Q: What does PBEsol give for a (11-20)-oriented surface of Eu2IP [R-3m] (6.4 Å thick layer)?
A: The nearest-neighbor distance averaged over all atoms is 2.929 angstrom, the z_max − z_min of the slab's atomic positions is 4.484 angstrom and the minimum nearest-neighbour distance is 2.782 angstrom.

Q: What does HSE06 give for a (100)-oriented surface of GaIn3P4 [I-42m] (8.7 Å thick layer)?
A: The nearest-neighbor distance averaged over all atoms is 2.459 angstrom, the z_max − z_min of the slab's atomic positions is 8.491 angstrom and the minimum nearest-neighbour distance is 2.261 angstrom.

Task: estimate the PBEsol result for a (110)-oriented surface of Fe5ScTa4 [P4/mmm] (4.3 Å thick layer).
Answer: nearest-neighbor distance averaged over all atoms 2.399 angstrom, z_max − z_min of the slab's atomic positions 2.357 angstrom and minimum nearest-neighbour distance 2.325 angstrom

Q: What does PBEsol give for a (10-11)-oriented slab of Cr8Ru5 (t ≈ 8 Å, outermost Cr atoms replaced with Mo)?
A: The nearest-neighbor distance averaged over all atoms is 2.366 angstrom, the geometric thickness (center to center of the outermost atoms) is 7.317 angstrom and the nearest-neighbor distance between a substituted site and the rest of the film is 2.416 angstrom.

Q: What does r2SCAN give for the (100) surface of BaNi2SnSb [P4/nmm] (6.8 Å film)?
A: The nearest-neighbor distance averaged over all atoms is 2.703 angstrom, the z_max − z_min of the slab's atomic positions is 5.037 angstrom and the minimum nearest-neighbour distance is 2.457 angstrom.

Task: estimate the HSE06 result for the (11-20) surface of RbMgCrBr6 [P312] (10.0 Å film).
Answer: nearest-neighbor distance averaged over all atoms 2.575 angstrom, z_max − z_min of the slab's atomic positions 9.965 angstrom and minimum nearest-neighbour distance 2.389 angstrom

Task: estimate the r2SCAN+rVV10 result for a two-dimensional (2D) nanosheet of Cu2MoSe4 [I-42m] (layer count 1).
Answer: nearest-neighbor distance averaged over all atoms 2.372 angstrom, geometric thickness (center to center of the outermost atoms) 2.804 angstrom and lattice parameter a 5.503 angstrom

Q: What does PBEsol give for a (110)-oriented slab of AgBr (t ≈ 14 Å, outermost Ag atoms replaced with Na)?
A: The nearest-neighbor distance averaged over all atoms is 2.813 angstrom, the geometric thickness (center to center of the outermost atoms) is 12.36 angstrom and the nearest-neighbor distance between a substituted site and the rest of the film is 2.803 angstrom.

Q: What does r2SCAN give for a (100)-oriented surface of HfNb2Sn2Zr [I4mm] (6.0 Å thick layer)?
A: The nearest-neighbor distance averaged over all atoms is 2.859 angstrom, the z_max − z_min of the slab's atomic positions is 4.361 angstrom and the minimum nearest-neighbour distance is 2.669 angstrom.

Task: estimate the r2SCAN result for a (110)-oriented surface of Al4NiZn [I4_1/amd] (6.1 Å thick layer).
Answer: nearest-neighbor distance averaged over all atoms 2.419 angstrom, z_max − z_min of the slab's atomic positions 4.531 angstrom and minimum nearest-neighbour distance 2.374 angstrom

Q: What does HSE06 give for the (010) surface of Ag2HgGeS3Se [Cm] (15.9 Å film)?
A: The nearest-neighbor distance averaged over all atoms is 2.351 angstrom, the z_max − z_min of the slab's atomic positions is 15.90 angstrom and the minimum nearest-neighbour distance is 2.149 angstrom.

Task: estimate the r2SCAN+D3(BJ) result for a sheet of Ag2BrCl3 [Pm] (5 layers).
Answer: nearest-neighbor distance averaged over all atoms 2.487 angstrom, geometric thickness (center to center of the outermost atoms) 25.72 angstrom and average spacing between adjacent layers 5.650 angstrom

Q: What does r2SCAN give for a (001)-oriented surface of AgAu2CuSn2 [Immm] (6.8 Å thick layer)?
A: The nearest-neighbor distance averaged over all atoms is 2.827 angstrom, the z_max − z_min of the slab's atomic positions is 4.292 angstrom and the minimum nearest-neighbour distance is 2.757 angstrom.

Task: estimate the PBEsol result for a (100)-oriented slab of BaIn3Mg (t ≈ 7 Å, outermost In atoms replaced with Al).
Answer: nearest-neighbor distance averaged over all atoms 2.947 angstrom, geometric thickness (center to center of the outermost atoms) 4.799 angstrom and nearest-neighbor distance between a substituted site and the rest of the film 2.772 angstrom

Q: What does PBEsol give for a (10-11)-oriented surface of Ce2F4Se [R-3m] (7.0 Å thick layer)?
A: The nearest-neighbor distance averaged over all atoms is 2.313 angstrom, the z_max − z_min of the slab's atomic positions is 9.567 angstrom and the minimum nearest-neighbour distance is 2.008 angstrom.

Task: estimate the HSE06 result for a (110)-oriented surface of Ag2CdS2Se2Si [Fmm2] (8.5 Å thick layer).
Answer: nearest-neighbor distance averaged over all atoms 2.297 angstrom, z_max − z_min of the slab's atomic positions 9.388 angstrom and minimum nearest-neighbour distance 2.092 angstrom

Q: What does r2SCAN+rVV10 give for a sheet of Li2IrCl6 [R-3] (1 layer)?
A: The nearest-neighbor distance averaged over all atoms is 2.372 angstrom, the geometric thickness (center to center of the outermost atoms) is 2.664 angstrom and the lattice parameter a is 6.173 angstrom.

Q: What does r2SCAN give for a (001)-oriented surface of NiSb2 [Pa-3] (6.2 Å thick layer)?
A: The nearest-neighbor distance averaged over all atoms is 2.446 angstrom, the z_max − z_min of the slab's atomic positions is 4.068 angstrom and the minimum nearest-neighbour distance is 2.437 angstrom.

Q: What does r2SCAN give for the (110) surface of InGaAsSb [P4mm] (16.1 Å film)?
A: The nearest-neighbor distance averaged over all atoms is 2.625 angstrom, the z_max − z_min of the slab's atomic positions is 14.45 angstrom and the minimum nearest-neighbour distance is 2.541 angstrom.

Q: What does PBEsol give for a (11-20)-oriented surface of CSi8Sn [R3m] (3.8 Å thick layer)?
A: The nearest-neighbor distance averaged over all atoms is 2.171 angstrom, the z_max − z_min of the slab's atomic positions is 2.905 angstrom and the minimum nearest-neighbour distance is 1.815 angstrom.

Q: What does rVV10 give for a two-dimensional (2D) nanosheet of S2Se2SnZr [Pmn2_1] (3-layer slab)?
A: The nearest-neighbor distance averaged over all atoms is 2.590 angstrom, the geometric thickness (center to center of the outermost atoms) is 15.29 angstrom and the average spacing between adjacent layers is 6.021 angstrom.

Task: estimate the HSE06 result for a (0001)-oriented surface of MgNiO3 [R-3] (13.5 Å thick layer).
Answer: nearest-neighbor distance averaged over all atoms 1.863 angstrom, z_max − z_min of the slab's atomic positions 11.22 angstrom and minimum nearest-neighbour distance 1.816 angstrom

Task: estimate the r2SCAN result for a (001)-oriented surface of CoGe2Hf3 [Pnma] (10.3 Å thick layer).
Answer: nearest-neighbor distance averaged over all atoms 2.513 angstrom, z_max − z_min of the slab's atomic positions 9.137 angstrom and minimum nearest-neighbour distance 2.334 angstrom

Task: estimate the PBEsol result for a (11-20)-oriented surface of BaIr [R-3m] (8.7 Å thick layer).
Answer: nearest-neighbor distance averaged over all atoms 2.778 angstrom, z_max − z_min of the slab's atomic positions 6.824 angstrom and minimum nearest-neighbour distance 2.439 angstrom

Q: What does HSE06 give for the (010) surface of Ga3P2As [Cc] (17.5 Å film)?
A: The nearest-neighbor distance averaged over all atoms is 2.369 angstrom, the z_max − z_min of the slab's atomic positions is 16.16 angstrom and the minimum nearest-neighbour distance is 2.320 angstrom.

Q: What does r2SCAN+D3(BJ) give for a two-dimensional (2D) nanosheet of BiHfTe [R-3m] (2-layer slab)?
A: The nearest-neighbor distance averaged over all atoms is 2.907 angstrom, the geometric thickness (center to center of the outermost atoms) is 11.26 angstrom and the average spacing between adjacent layers is 7.391 angstrom.

Q: What does HSE06 give for a (010)-oriented surface of S5Sc4Se [C2/m] (5.5 Å thick layer)?
A: The nearest-neighbor distance averaged over all atoms is 2.440 angstrom, the z_max − z_min of the slab's atomic positions is 5.716 angstrom and the minimum nearest-neighbour distance is 2.387 angstrom.

Task: estimate the PBEsol result for a (110)-oriented surface of double perovskite Ba2HoO6Ta (5.9 Å thick layer).
Answer: nearest-neighbor distance averaged over all atoms 2.096 angstrom, z_max − z_min of the slab's atomic positions 5.061 angstrom and minimum nearest-neighbour distance 1.846 angstrom

Task: estimate the r2SCAN result for Co3FeGa2 [P4/mmm] (remark: doubtful: the cells may be in different spin or electronic states, so their differences needn't come from the stated change).
Answer: nearest-neighbor distance averaged over all atoms 2.463 angstrom and minimum nearest-neighbour distance 2.447 angstrom

Task: estimate the HSE06 result for the (010) surface of Ga2AlAsSe3 [Cm] (5.8 Å film).
Answer: nearest-neighbor distance averaged over all atoms 2.347 angstrom, z_max − z_min of the slab's atomic positions 6.108 angstrom and minimum nearest-neighbour distance 2.303 angstrom

Task: estimate the PBEsol result for a (11-20)-oriented slab of CdInSbSe (around 9 Å in thickness, indices relative to the ordered structure's axes, outermost Sb exchanged for As).
Answer: nearest-neighbor distance averaged over all atoms 2.640 angstrom, geometric thickness (center to center of the outermost atoms) 7.275 angstrom and nearest-neighbor distance between a substituted site and the rest of the film 2.602 angstrom

Task: estimate the r2SCAN result for a (001)-oriented surface of Ag2Mg4Sr [P4_2/mnm] (11.4 Å thick layer).
Answer: nearest-neighbor distance averaged over all atoms 2.882 angstrom, z_max − z_min of the slab's atomic positions 9.116 angstrom and minimum nearest-neighbour distance 2.779 angstrom